Calculated properties

compound; space group; functional; remark; result
Sr2PtAl; R3m; HSE06; without LO-TO splitting; highest Γ-point phonon frequency 289 cm⁻¹
monoclinic HgTlBiSnBr4; Cm, no. 8; r²SCAN; -; enthalpy of formation -0.68 eV atom⁻¹